First-principles data

With transition-state theory on optB88-vdW//r²SCAN+rVV10 (no better than guessing on published processes), we obtain for the initial uptake of HfI4 after the inhibitor acetic acid (100 Pa; a full layer wherever it stays) on W(110) (clean) vs. a-SiO2 (4.1 OH nm⁻²) (P_prec = 10 Pa) (remark: r2SCAN+rVV10 missed its lab check on sticking probabilities; first steps on ideal surfaces, not a film's selectivity; one patch of a glass that a learned potential made; the reference surface relaxed to a lower form; the slab has a lower form; this approach missed its lab check on selectivity; uptake on SiO2 may be too high; uptake on W(110) may be too low) a log10(R_W(110)/R_SiO2) for uptake at 150 °C of -52.8.